First-principles data

[r2SCAN+rVV10] C₃CaCsN₃ in Fm3̄m: formation enthalpy = -0.4 eV atom⁻¹